Computed values

## CsRb2MgBr5 [No. 71], +1.5% biaxial strain in (100), no Poisson relaxation
r2SCAN+D3(BJ) results
static ε_r: 7

## chalcopyrite ZnGeP2 [I-42d], +3.38% shear strain between [100] and [001]
DFT (PBEsol) results
remark: doubtful
static ε_r: 14
observed: unstrained ZnGeP2 (chalcopyrite, I-42d): static permittivity = 11.48

## Na3GaP2O8 [No. 12]
DFT (r2SCAN) results
static ε_r: 11

## BaSr5Si2O10 [Fmm2], -3.6% biaxial strain in the (001) plane, other dimensions held
DFT (r2SCAN) results
static ε_r: 15